Relaxed structures from a DFT study of Pd on Zn's site in Zn2SnO4 (P4122)

They can include metastable forms and reference structures, such as a clean host or a free molecule. Learned potentials proposed many of the starting structures, and made any amorphous part.

A periodic cell (O64PdSn16Zn31, charge -2), relaxed in HSE06 with forces of up to 0.17 eV/Å left:
112
Lattice="6.133 6.133 -8.6148 6.133 -6.133 -8.6148 -6.133 6.133 -8.6148" pbc="T T T"
Zn 4.773 6.147 -23.649
O 6.059 4.478 -23.489
O 4.506 3.18 -21.596
Zn 6.115 4.765 -21.495
O 4.53 6.048 -21.542
O 7.733 3.197 -21.443
O 2.898 4.566 -19.464
O 6.208 1.596 -19.366
Sn 7.57 3.082 -19.396
O 6.199 4.578 -19.428
O 2.938 1.619 -19.314
O 9.053 1.606 -19.292
O 2.952 7.71 -19.305
Zn 4.549 4.593 -18.322
O 1.577 9.037 -17.353
O 7.644 0.136 -17.288
Sn 3.076 1.494 -17.252
O 1.692 3.005 -17.34
O 7.68 2.967 -17.335
O 1.577 6.219 -17.28
O 4.624 0.136 -17.181
Zn 6.133 1.445 -17.234
Sn 9.192 1.495 -17.216
O 4.562 6.224 -17.188
Sn 3.067 7.589 -17.246
O 4.586 2.968 -17.135
Zn 1.568 4.577 -16.172
Zn 1.487 10.673 -16.138
O 3.212 1.605 -15.176
O 9.327 1.617 -15.154
O 3.195 7.733 -15.183
Zn 4.75 0.017 -15.105
O 6.058 1.595 -15.104
Sn -1.385 3.045 -15.121
Sn 4.695 3.081 -15.074
Zn -1.38 6.117 -15.091
Zn 4.738 6.148 -15.088
O -0.083 7.693 -15.12
O 3.189 -1.581 -14.984
O -0.049 4.572 -15.043
O 3.211 4.565 -14.986
O 6.066 4.577 -15.041
Sn -1.468 9.183 -15.041
O 9.304 -1.619 -14.939
O -0.111 1.57 -14.854
Zn 7.703 1.545 -14.01
Zn 1.58 1.563 -13.983
Zn 1.542 7.691 -14.001
O 4.535 -2.91 -13.037
O 4.556 -0.065 -12.983
O -1.559 3.234 -13.027
O 4.531 3.196 -13.027
Zn 6.151 4.763 -12.973
O -1.557 6.066 -12.984
O 4.546 6.068 -13.011
Sn 9.174 -1.452 -12.897
Sn 3.062 -1.434 -12.931
Zn 6.131 -1.386 -12.925
O 7.689 -0.066 -12.869
O 7.759 3.179 -12.873
Zn 0.002 4.745 -12.929
Sn 3.07 4.699 -12.921
O 1.577 6.069 -12.87
O 7.692 -2.899 -12.829
O 1.587 -0.064 -12.843
O 1.596 3.223 -12.817
Zn -1.535 1.587 -11.886
Zn 4.591 1.559 -11.853
Zn 4.552 7.696 -11.871
Zn -1.571 7.679 -11.844
O 6.206 4.478 -10.979
O 2.921 -1.567 -10.867
O -3.169 4.512 -10.913
O 2.945 4.551 -10.868
O 6.181 -1.559 -10.811
Zn 1.395 0.015 -10.765
Zn 7.514 -0.015 -10.762
Sn 1.45 3.09 -10.76
Sn 7.602 3.051 -10.814
O 0.076 4.576 -10.81
Sn 7.517 -3.086 -10.736
O 0.083 1.592 -10.72
O 2.938 1.6 -10.67
O 6.216 1.561 -10.734
Zn 1.381 6.15 -10.749
Zn 4.564 -1.555 -9.682
Zn 4.647 4.54 -9.715
Zn -1.586 4.648 -9.684
O -4.148 5.999 -8.796
O 1.571 0.09 -8.664
O 1.588 2.955 -8.702
Pd 6.135 -5.969 -8.62
O 4.556 0.087 -8.573
Zn 0.001 1.413 -8.619
Zn 6.133 1.399 -8.62
Sn 3.066 1.456 -8.608
O 4.442 -3.127 -8.516
O 4.556 2.904 -8.501
O -1.588 2.954 -8.535
O 4.152 6.001 -8.443
Zn 1.586 4.649 -7.554
Zn 1.584 -1.542 -7.531
O -0.083 1.592 -6.519
O 3.181 1.577 -6.549
Sn -1.449 3.091 -6.477
O 3.234 -1.569 -6.388
O -0.076 4.577 -6.429
Zn 1.534 1.585 -5.352
Sn 3.09 -1.452 -4.34
O 1.603 -0.086 -4.312
O 0.111 1.571 -2.39
Zn 1.357 0.014 -2.205

A periodic cell (O64PdSn16Zn31, charge -2, net moment 2 μB), relaxed in HSE06 with forces of up to 0.15 eV/Å left:
112
Lattice="6.133 6.133 -8.6148 6.133 -6.133 -8.6148 -6.133 6.133 -8.6148" pbc="T T T"
Zn 4.745 6.133 -23.687
O 6.066 4.567 -23.637
O 4.554 3.213 -21.629
O 4.56 6.069 -21.583
Zn 6.134 4.761 -21.536
O 7.719 3.209 -21.445
O 2.94 4.564 -19.48
Sn 7.57 3.072 -19.383
O 6.205 4.569 -19.438
O 2.942 1.59 -19.296
O 6.204 1.579 -19.334
O 9.064 1.591 -19.284
O 2.929 7.721 -19.289
Zn 4.582 4.584 -18.306
O 7.683 0.072 -17.281
O 7.698 2.936 -17.318
O 1.65 2.973 -17.338
O 1.572 6.21 -17.28
O 1.582 9.063 -17.317
O 10.622 0.032 -17.152
O 4.583 0.072 -17.173
Sn 3.097 1.441 -17.236
Zn 6.133 1.403 -17.227
Sn 9.17 1.44 -17.218
Pd 0 1.463 -17.227
O 4.561 6.207 -17.173
Zn 0 7.524 -17.227
Sn 3.068 7.576 -17.227
O 4.569 2.936 -17.137
Zn 1.557 4.599 -16.14
Zn 1.56 10.703 -16.143
O 3.202 1.59 -15.169
O 9.324 1.59 -15.158
O 3.203 7.723 -15.164
Zn 4.758 0.006 -15.073
O 6.062 1.579 -15.119
Sn 4.696 3.072 -15.072
Zn -1.385 6.138 -15.074
Zn 4.748 6.139 -15.074
O -0.07 7.708 -15.126
Sn -1.436 9.205 -15.075
O 3.208 -1.577 -14.983
O 6.064 -1.566 -15.019
O 9.335 -1.581 -14.984
O -0.099 1.578 -15.023
Sn -1.461 3.077 -15.045
O -0.076 4.56 -15.023
O 3.204 4.556 -14.981
O 6.061 4.568 -15.016
Zn 1.573 1.564 -13.978
Zn 7.681 1.565 -13.986
Zn 1.554 7.695 -13.997
O 4.549 -2.92 -13.013
O 4.563 -0.063 -12.972
O -1.593 3.22 -12.991
O 4.547 3.209 -13.009
O -1.57 6.071 -12.975
O 4.556 6.067 -12.977
Sn 3.069 -1.432 -12.922
Zn 6.134 -1.378 -12.919
Sn 9.202 -1.426 -12.927
O 1.577 -0.066 -12.863
O 7.703 -0.062 -12.864
Sn -3.069 4.708 -12.913
Sn 3.065 4.702 -12.918
Zn -0.001 4.755 -12.92
Zn 6.132 4.76 -12.918
O 1.571 6.07 -12.868
O 7.727 -2.913 -12.848
O 1.584 3.213 -12.826
O 7.712 3.214 -12.825
Zn -1.547 7.698 -11.853
Zn 4.56 7.697 -11.861
Zn -1.554 1.561 -11.841
Zn 4.58 1.562 -11.842
O 2.93 -1.576 -10.858
O -3.202 4.552 -10.855
O 2.925 4.556 -10.857
O 6.232 -4.555 -10.816
Sn 7.594 -3.056 -10.795
O 6.209 -1.573 -10.816
Zn 1.385 0.006 -10.765
Zn 7.519 0.005 -10.765
Sn 1.435 3.071 -10.764
Sn 7.568 3.072 -10.764
O 0.069 4.566 -10.821
O 6.2 4.567 -10.817
Zn 1.376 6.139 -10.767
O 0.071 1.576 -10.711
O 2.93 1.59 -10.675
O 6.203 1.575 -10.713
Zn 4.577 -1.534 -9.699
Zn -1.554 4.583 -9.689
Zn 4.573 4.57 -9.696
O 1.573 0.074 -8.666
O 1.582 2.935 -8.702
O -4.489 6.165 -8.687
O 4.561 0.078 -8.559
Zn 0 1.387 -8.612
Sn 3.065 1.444 -8.612
O 4.484 -3.16 -8.502
O -1.582 2.935 -8.522
O 4.551 2.93 -8.522
Zn 1.551 -1.549 -7.533
Zn 1.554 4.583 -7.535
O 3.204 1.588 -6.55
O -0.07 1.576 -6.513
Sn -1.435 3.072 -6.46
O 3.194 -1.57 -6.359
Zn 1.554 1.561 -5.383
O 1.573 -0.064 -4.257
Zn 1.388 0 -2.152

A periodic cell (O64PdSn16Zn31, charge +2), relaxed in DD-RSH-CAM:
112
Lattice="6.133 6.133 -8.6148 6.133 -6.133 -8.6148 -6.133 6.133 -8.6148" pbc="T T T"
O 6.017 4.567 -23.634
Zn 4.697 6.113 -23.643
O 4.527 3.203 -21.633
O 4.549 6.05 -21.581
Zn 6.127 4.73 -21.519
O 7.718 3.2 -21.419
Zn 4.58 7.673 -20.424
O 2.926 4.53 -19.474
Sn 7.576 3.072 -19.374
O 6.224 4.556 -19.423
O 2.896 1.588 -19.26
O 6.219 1.578 -19.303
O 9.062 1.591 -19.258
O 2.919 7.725 -19.269
Zn 4.595 4.61 -18.299
O 7.733 0.069 -17.267
O 1.455 0.191 -17.251
O 1.47 2.856 -17.308
O 7.758 2.943 -17.322
O 1.571 6.222 -17.274
O 1.586 9.08 -17.33
O 4.521 0.069 -17.184
O 10.799 0.19 -17.2
Zn 6.127 1.367 -17.226
Sn 3.092 1.451 -17.228
Sn 9.163 1.451 -17.223
O 4.544 6.229 -17.174
Sn 3.059 7.588 -17.22
O 4.496 2.943 -17.129
Zn 1.532 4.657 -16.09
Zn 1.516 10.671 -16.105
O -0.078 1.568 -15.242
O 3.193 1.591 -15.193
O 9.358 1.587 -15.191
O 3.191 7.726 -15.173
Zn 4.731 -0.006 -15.063
O 6.035 1.578 -15.148
Sn 4.678 3.072 -15.077
Zn -1.404 6.146 -15.068
Zn 4.73 6.14 -15.076
O -0.095 7.715 -15.122
Sn -1.459 9.195 -15.069
O 3.183 -1.59 -14.972
O 9.338 -1.576 -14.973
Sn -1.482 3.082 -15.037
O -0.111 4.539 -15.017
O 3.187 4.535 -14.969
O 6.031 4.557 -15.028
Zn 1.612 1.543 -13.965
Zn 7.658 1.547 -13.988
Zn 1.542 7.683 -13.992
O 4.533 -2.938 -13.017
O 4.543 -0.093 -12.969
O -1.595 3.186 -13.018
O 4.536 3.2 -13.032
O -1.589 6.038 -12.966
O 4.553 6.042 -12.96
Sn 3.057 -1.454 -12.92
Sn 9.196 -1.45 -12.919
Zn 6.124 -1.389 -12.934
O 1.569 -0.091 -12.877
O 7.71 -0.095 -12.871
Zn -0.003 4.744 -12.903
Sn 3.065 4.679 -12.917
Zn 6.128 4.73 -12.932
O 1.578 6.04 -12.868
O 7.716 -2.947 -12.819
O 1.588 3.196 -12.819
O 7.728 3.203 -12.818
Zn 4.51 7.676 -11.871
Zn 4.579 1.549 -11.844
Zn -1.537 7.68 -11.848
O 2.934 -1.598 -10.868
O 2.938 4.543 -10.865
O -3.216 4.557 -10.863
Sn 7.603 -3.051 -10.8
O 6.232 -1.594 -10.819
Zn 1.391 0.007 -10.761
Zn 7.525 0.013 -10.768
Sn 1.451 3.062 -10.762
Sn 7.58 3.061 -10.767
O 0.094 4.553 -10.815
O 6.237 4.566 -10.818
Zn 1.39 6.127 -10.774
O 0.088 1.581 -10.713
O 2.93 1.593 -10.663
O 6.216 1.582 -10.715
O 6.2 -4.565 -10.594
Zn 4.589 -1.475 -9.747
Zn 4.605 4.537 -9.732
Zn -1.542 4.553 -9.696
O 1.577 0.096 -8.662
O 1.59 2.929 -8.715
Pd 6.125 -4.619 -8.611
O 4.55 0.09 -8.562
Zn -0.006 1.399 -8.611
Zn 6.127 1.406 -8.611
Sn 3.061 1.456 -8.617
O 4.651 -3.276 -8.528
O -1.602 2.929 -8.506
O 4.535 2.946 -8.506
Zn 1.526 -1.523 -7.537
Zn 1.53 4.553 -7.526
O 3.202 1.592 -6.567
O -0.101 1.581 -6.509
Sn -1.462 3.063 -6.459
O 3.195 -1.603 -6.362
O -0.105 4.553 -6.406
Zn 1.541 1.54 -5.412
Sn 3.058 -1.45 -4.302
O 1.573 -0.083 -4.256
Zn 1.425 -0.021 -2.194

A periodic cell (O64PdSn16Zn31, charge +1, net moment 1 μB), relaxed in DD-RSH-CAM with forces of up to 0.10 eV/Å left:
112
Lattice="6.133 6.133 -8.6148 6.133 -6.133 -8.6148 -6.133 6.133 -8.6148" pbc="T T T"
Zn 4.704 6.129 -23.674
O 4.534 3.21 -21.646
O 4.553 6.054 -21.594
Zn 6.133 4.744 -21.543
O 7.723 3.207 -21.439
O 2.932 4.53 -19.484
Sn 7.569 3.077 -19.394
O 6.217 4.563 -19.443
O 2.928 1.595 -19.274
O 6.223 1.581 -19.336
O 9.058 1.609 -19.272
O 2.929 7.714 -19.277
Zn 4.594 4.593 -18.305
O 7.737 0.086 -17.279
O 1.526 2.859 -17.317
O 7.695 2.94 -17.337
O 1.58 6.208 -17.277
O 1.591 9.046 -17.333
O 4.59 0.073 -17.183
O 10.748 0.181 -17.21
Sn 3.108 1.414 -17.236
Zn 6.143 1.393 -17.231
Sn 9.165 1.484 -17.227
O 4.556 6.219 -17.179
Zn 0.004 7.533 -17.228
Sn 3.068 7.573 -17.227
O 4.512 2.933 -17.129
Zn 1.536 4.615 -16.118
Zn 1.553 10.683 -16.139
O -0.093 1.587 -15.218
O 3.204 1.584 -15.193
O 9.34 1.591 -15.183
O 3.204 7.718 -15.178
Zn 4.755 -0.01 -15.069
O 6.042 1.58 -15.131
Sn -1.493 3.096 -15.072
Sn 4.68 3.066 -15.078
Zn 4.737 6.133 -15.076
Zn -1.407 6.151 -15.073
O -0.092 7.72 -15.126
Sn -1.448 9.206 -15.081
O 3.21 -1.602 -14.97
O 9.341 -1.575 -14.98
O -0.109 4.55 -15.029
O 3.192 4.531 -14.973
O 6.034 4.554 -15.025
O -0.1 10.705 -15.039
Zn 1.582 1.548 -14
Zn 7.669 1.546 -13.988
Zn 1.548 7.682 -14.001
O 4.541 -2.939 -13.017
O 4.555 -0.095 -12.969
O -1.597 3.196 -13.037
O 4.536 3.201 -13.031
O -1.583 6.042 -12.972
O 4.555 6.042 -12.962
Sn 3.065 -1.449 -12.928
Zn 6.129 -1.4 -12.922
Sn 9.202 -1.444 -12.927
O 1.576 -0.085 -12.893
O 7.71 -0.098 -12.869
Zn -0.001 4.741 -12.92
Sn 3.066 4.681 -12.924
Zn 6.133 4.732 -12.922
O 1.581 6.041 -12.877
O 7.728 -2.943 -12.819
O 1.591 3.198 -12.829
O 7.727 3.201 -12.816
Zn -1.538 7.683 -11.858
Zn 4.541 7.677 -11.855
Zn -1.55 1.549 -11.834
Zn 4.584 1.549 -11.847
O 2.918 -1.582 -10.882
O -3.193 4.524 -10.87
O 2.937 4.545 -10.874
Sn 7.61 -3.065 -10.791
O 6.231 -1.604 -10.81
Zn 1.396 0.008 -10.773
Zn 7.524 -0.003 -10.766
Sn 1.452 3.067 -10.774
Sn 7.587 3.051 -10.768
O 6.235 4.55 -10.815
O 0.096 4.554 -10.825
Zn 1.395 6.133 -10.775
O 0.091 1.583 -10.724
O 2.93 1.599 -10.669
O 6.222 1.572 -10.721
O 6.218 -4.574 -10.644
Zn 4.569 -1.496 -9.717
Zn -1.533 4.562 -9.69
Zn 4.599 4.576 -9.715
O 1.581 0.099 -8.668
O 1.591 2.937 -8.724
O -4.49 6.172 -8.679
Pd 6.134 -4.633 -8.627
O 4.554 0.111 -8.566
Zn -0.001 1.398 -8.618
Sn 3.064 1.464 -8.619
O 4.461 -3.131 -8.507
O -1.593 2.921 -8.507
O 4.533 2.956 -8.514
Zn 1.53 -1.528 -7.543
Zn 1.541 4.576 -7.539
O 3.204 1.605 -6.569
O -0.089 1.573 -6.509
Sn -1.448 3.058 -6.458
O -0.086 4.544 -6.405
O 3.178 -1.578 -6.346
Zn 1.551 1.537 -5.398
Sn 3.06 -1.444 -4.297
O 1.574 -0.082 -4.238
Zn 1.434 -0.038 -2.146

A periodic cell (O64PdSn16Zn31), relaxed in DD-RSH-CAM:
112
Lattice="6.133 6.133 -8.6148 6.133 -6.133 -8.6148 -6.133 6.133 -8.6148" pbc="T T T"
Zn 4.711 6.15 -23.7
O 4.537 3.216 -21.651
Zn 6.132 4.757 -21.557
O 4.55 6.056 -21.599
O 7.721 3.212 -21.452
O 2.931 4.531 -19.485
O 6.206 4.57 -19.456
O 6.224 1.581 -19.368
Sn 7.559 3.082 -19.405
O 2.95 1.604 -19.279
O 9.054 1.627 -19.282
O 2.934 7.696 -19.277
Zn 4.589 4.574 -18.304
O 7.618 2.933 -17.351
O 7.744 0.101 -17.287
O 1.571 2.854 -17.316
O 1.586 6.191 -17.275
O 1.585 9.003 -17.332
O 4.665 0.087 -17.171
O 10.707 0.187 -17.208
Sn 3.115 1.375 -17.237
Zn 6.155 1.416 -17.231
Sn 9.166 1.52 -17.231
O 4.565 6.208 -17.177
Zn 0.012 7.529 -17.224
Sn 3.074 7.555 -17.226
O 4.513 2.925 -17.124
Zn 1.537 4.577 -16.135
Zn 1.577 10.659 -16.144
O -0.114 1.612 -15.188
O 3.205 1.573 -15.188
O 9.326 1.592 -15.175
O 3.209 7.709 -15.175
Zn 4.772 -0.014 -15.071
O 6.043 1.582 -15.106
Sn -1.508 3.114 -15.099
Sn 4.677 3.058 -15.078
Zn 4.743 6.123 -15.071
Zn -1.418 6.156 -15.071
O -0.095 7.726 -15.123
Sn -1.448 9.219 -15.083
O 9.338 -1.571 -14.979
O 3.192 4.527 -14.971
O 6.035 4.549 -15.022
O -0.112 4.564 -15.041
O -0.092 10.709 -15.049
Zn 7.675 1.546 -13.984
Zn 1.554 1.556 -14.022
Zn 1.547 7.679 -14
O -1.595 3.202 -13.051
O 4.545 -2.941 -13.011
O 4.56 -0.098 -12.962
O 4.53 3.199 -13.028
O -1.582 6.046 -12.972
O 4.555 6.038 -12.959
Sn 3.064 -1.446 -12.932
Zn 6.131 -1.412 -12.909
Sn 9.202 -1.444 -12.926
O 1.576 -0.078 -12.903
O 7.708 -0.102 -12.866
Sn -3.073 4.688 -12.905
Zn -0.007 4.737 -12.928
Sn 3.065 4.682 -12.923
Zn 6.136 4.728 -12.913
O 1.579 6.04 -12.88
O 7.731 -2.941 -12.813
O 1.588 3.202 -12.83
O 7.717 3.196 -12.813
Zn -1.552 1.56 -11.851
Zn -1.544 7.686 -11.862
Zn 4.585 1.55 -11.848
Zn 4.566 7.677 -11.838
O 2.898 -1.564 -10.895
O -3.164 4.471 -10.888
O 2.932 4.548 -10.875
Sn 7.61 -3.08 -10.775
O 6.227 -1.609 -10.799
Zn 1.394 0.011 -10.78
Zn 7.526 -0.016 -10.761
Sn 7.591 3.042 -10.767
Sn 1.446 3.074 -10.777
O 6.228 4.531 -10.807
O 0.09 4.556 -10.824
Zn 1.391 6.138 -10.77
O 6.231 -4.581 -10.681
O 0.089 1.585 -10.728
O 2.927 1.608 -10.669
O 6.225 1.561 -10.724
Zn 4.551 -1.479 -9.713
Zn -1.548 4.58 -9.672
Zn 4.592 4.612 -9.697
O -4.243 5.972 -8.753
O 1.583 0.104 -8.669
O 1.584 2.944 -8.725
Pd 6.136 -4.629 -8.628
O 4.556 0.141 -8.569
Zn 0 1.396 -8.618
Sn 3.06 1.478 -8.617
O 4.213 -2.954 -8.461
O -1.592 2.913 -8.501
O 4.524 2.971 -8.512
Zn 1.543 -1.541 -7.549
Zn 1.547 4.599 -7.545
O 3.199 1.616 -6.566
O -0.082 1.564 -6.502
Sn -1.439 3.049 -6.45
O -0.075 4.533 -6.398
O 3.157 -1.541 -6.318
O -2.904 4.517 -6.345
Zn 1.555 1.53 -5.375
O 1.573 -0.085 -4.212
Zn 1.421 -0.052 -2.096

A periodic cell (O64PdSn16Zn31, charge -2), relaxed in DD-RSH-CAM:
112
Lattice="6.133 6.133 -8.6148 6.133 -6.133 -8.6148 -6.133 6.133 -8.6148" pbc="T T T"
Zn 4.763 6.147 -23.647
O 6.045 4.475 -23.501
O 4.5 3.179 -21.612
Zn 6.118 4.748 -21.503
O 4.527 6.027 -21.543
O 7.745 3.194 -21.43
O 2.904 4.559 -19.48
O 6.227 1.6 -19.366
Sn 7.583 3.079 -19.393
O 6.22 4.569 -19.433
O 2.95 1.633 -19.307
O 9.057 1.615 -19.278
O 2.951 7.722 -19.297
Zn 4.559 4.596 -18.322
O 1.715 3.015 -17.359
O 1.587 9.035 -17.364
O 7.649 0.151 -17.283
Sn 3.081 1.5 -17.256
O 7.685 2.964 -17.343
O 1.581 6.237 -17.28
O 4.618 0.151 -17.186
Zn 6.133 1.453 -17.234
Sn 9.186 1.501 -17.212
O 4.558 6.24 -17.188
Sn 3.066 7.591 -17.249
O 10.29 -0.106 -17.056
O 4.581 2.964 -17.125
Zn 1.561 4.581 -16.174
Zn 1.492 10.676 -16.146
O 3.209 1.614 -15.19
O 9.316 1.633 -15.161
O 3.195 7.743 -15.196
Zn 4.736 0.016 -15.107
O 6.039 1.6 -15.102
Sn -1.404 3.049 -15.112
Sn 4.683 3.078 -15.076
Zn -1.394 6.117 -15.089
Zn 4.725 6.147 -15.085
O -0.1 7.699 -15.117
O 3.189 -1.59 -14.977
O -0.068 4.565 -15.043
O 3.21 4.555 -14.975
O 6.046 4.569 -15.036
Sn -1.472 9.186 -15.042
O 9.306 -1.628 -14.933
O -0.144 1.578 -14.824
Zn 7.691 1.544 -14.005
Zn 1.569 1.559 -13.98
Zn 1.537 7.683 -13.999
O 4.526 -2.909 -13.051
O 4.551 -0.083 -12.983
O -1.572 3.241 -13.031
O 4.521 3.194 -13.039
Sn -3.044 4.677 -12.951
Zn 6.148 4.748 -12.966
O -1.562 6.049 -12.981
O 4.54 6.049 -13.007
Sn 9.178 -1.455 -12.903
Sn 3.063 -1.441 -12.932
Zn 6.13 -1.398 -12.928
O 7.695 -0.084 -12.873
O 7.766 3.18 -12.857
Zn 0.002 4.733 -12.926
Sn 3.071 4.691 -12.922
O 1.582 6.049 -12.87
O 7.705 -2.891 -12.823
O 1.593 -0.084 -12.847
O 1.607 3.223 -12.802
Zn -1.526 1.578 -11.893
Zn 4.596 1.55 -11.854
Zn 4.564 7.692 -11.874
Zn -1.559 7.677 -11.849
O 6.22 4.474 -10.968
O 2.923 -1.578 -10.879
O -3.172 4.505 -10.921
O 2.943 4.542 -10.878
O 6.201 -1.567 -10.812
Zn 1.408 0.015 -10.768
Zn 7.528 -0.016 -10.764
Sn 1.457 3.09 -10.76
Sn 7.605 3.053 -10.812
O 0.093 4.57 -10.806
Sn 7.537 -3.083 -10.742
O 0.101 1.598 -10.721
O 2.938 1.61 -10.657
O 6.233 1.565 -10.737
Zn 1.396 6.15 -10.747
Zn 4.572 -1.551 -9.68
Zn 4.641 4.543 -9.707
Zn -1.58 4.649 -9.686
O -4.156 6.026 -8.798
O 1.575 0.107 -8.665
O 1.601 2.951 -8.714
Pd 6.133 -5.954 -8.619
O 4.552 0.104 -8.573
Zn 0 1.423 -8.619
Zn 6.133 1.411 -8.619
Sn 3.066 1.459 -8.605
O 4.418 -3.117 -8.495
O 4.546 2.902 -8.489
O -1.601 2.951 -8.525
Zn 1.58 4.65 -7.553
Zn 1.574 -1.537 -7.532
O 3.182 1.589 -6.556
O -0.101 1.598 -6.517
Sn -1.457 3.091 -6.479
O 3.229 -1.574 -6.374
O -0.093 4.57 -6.433
Zn 1.526 1.578 -5.346
O 1.607 -0.106 -4.311
O 0.144 1.579 -2.417
Zn 1.367 0.014 -2.207

A periodic cell (O64PdSn16Zn31, charge -2, net moment 2 μB), relaxed in DD-RSH-CAM with forces of up to 0.14 eV/Å left:
112
Lattice="6.133 6.133 -8.6148 6.133 -6.133 -8.6148 -6.133 6.133 -8.6148" pbc="T T T"
Zn 4.729 6.134 -23.685
O 4.547 3.214 -21.642
O 4.557 6.052 -21.582
Zn 6.135 4.748 -21.537
O 7.728 3.208 -21.435
O 2.939 4.553 -19.493
Sn 7.583 3.075 -19.385
O 6.224 4.563 -19.436
O 2.949 1.6 -19.29
O 6.225 1.585 -19.336
O 9.065 1.6 -19.27
O 2.929 7.73 -19.278
Zn 4.589 4.591 -18.307
O 7.689 0.093 -17.279
O 7.706 2.936 -17.329
O 1.652 2.968 -17.346
O 1.577 6.228 -17.279
O 1.59 9.063 -17.328
O 4.577 0.092 -17.175
O 10.618 0.051 -17.152
Zn 6.133 1.414 -17.227
Pd 0 1.473 -17.227
Sn 3.093 1.451 -17.241
Sn 9.173 1.451 -17.214
O 4.556 6.225 -17.175
Zn 0 7.536 -17.227
Sn 3.067 7.587 -17.228
O 4.56 2.936 -17.125
Zn 1.55 4.603 -16.142
O 3.202 1.6 -15.185
O 9.317 1.599 -15.164
O 3.203 7.731 -15.177
Zn 4.744 0.005 -15.073
O 6.041 1.585 -15.118
Sn -1.472 3.074 -15.052
Sn 4.683 3.075 -15.069
Zn -1.397 6.139 -15.075
Zn 4.736 6.139 -15.074
O -0.087 7.715 -15.125
Sn -1.446 9.205 -15.076
O 3.207 -1.586 -14.97
O 9.335 -1.588 -14.973
O -0.118 1.582 -15.028
O 3.202 4.549 -14.97
O -0.096 4.553 -15.024
O 6.043 4.563 -15.018
O -0.086 10.696 -15.025
Zn 1.563 1.556 -13.981
Zn 7.669 1.558 -13.983
Zn 1.549 7.688 -13.998
O 4.542 -2.922 -13.025
O 4.557 -0.081 -12.971
O -1.603 3.218 -13.007
O 4.538 3.208 -13.019
O 4.551 6.05 -12.975
O -1.575 6.052 -12.975
Sn 3.069 -1.442 -12.92
Zn 6.134 -1.39 -12.92
Sn 9.204 -1.433 -12.928
O 1.583 -0.083 -12.864
O 7.708 -0.081 -12.864
Sn -3.071 4.699 -12.911
Zn 0 4.743 -12.919
Sn 3.064 4.69 -12.919
Zn 6.131 4.748 -12.917
O 1.576 6.052 -12.869
O 7.736 -2.915 -12.832
O 1.591 3.211 -12.815
O 7.719 3.214 -12.812
Zn -1.535 7.691 -11.856
Zn 4.571 7.689 -11.858
Zn -1.548 1.556 -11.841
Zn 4.585 1.555 -11.842
O 2.932 -1.584 -10.869
O -3.201 4.545 -10.866
O 2.926 4.547 -10.869
O 6.251 -4.551 -10.811
Sn 7.605 -3.059 -10.787
O 6.229 -1.58 -10.816
Zn 1.397 0.006 -10.765
Zn 7.53 0.006 -10.764
Sn 1.447 3.073 -10.764
Sn 7.58 3.073 -10.763
O 0.087 4.56 -10.819
O 6.219 4.563 -10.814
Zn 1.39 6.138 -10.766
O 0.089 1.583 -10.713
O 2.93 1.598 -10.663
O 6.221 1.582 -10.714
Zn 4.584 -1.53 -9.697
Zn -1.548 4.59 -9.689
Zn 4.577 4.579 -9.694
O 1.578 0.092 -8.664
O 1.591 2.936 -8.714
O -4.484 6.184 -8.688
O 4.556 0.095 -8.561
Zn 0 1.4 -8.612
Sn 3.066 1.453 -8.612
O 4.481 -3.165 -8.493
O -1.591 2.936 -8.511
O 4.543 2.931 -8.511
Zn 1.545 -1.542 -7.533
Zn -4.577 4.578 -7.53
Zn 1.548 4.59 -7.536
O 3.204 1.597 -6.562
O -0.088 1.583 -6.511
Sn -1.447 3.073 -6.461
O -0.087 4.561 -6.405
O 3.194 -1.58 -6.346
Zn 1.549 1.556 -5.384
O 1.576 -0.081 -4.257
Zn 1.404 0.001 -2.154
